Simulation summary

Within r2SCAN+rVV10 on rescaled r2SCAN geometries, S bound to a monovacancy in W in No. 223 (the lowest of the inequivalent W sites, S next to 8 W) (remark: not checked against measurements) is found to have an interstitial S–vacancy binding energy without zero-point correction (positive = attractive) of 5.81 eV and an E_b(S–vacancy) for interstitial S (positive = bound, incl. r²SCAN ZPE) of 5.85 eV.
S trapped at a vacancy in Ta in P42/mnm (the lowest of the inequivalent Ta sites, S next to 8 Ta) was studied in r2SCAN+rVV10 on rescaled r2SCAN geometries (remark: not checked against measurements; includes the vacancy's move to another kind of site), where its interstitial S–vacancy binding energy without zero-point correction (positive = attractive) equals 3.28 eV and its E_b(S–vacancy) for interstitial S (positive = bound, incl. r²SCAN ZPE) equals 3.31 eV.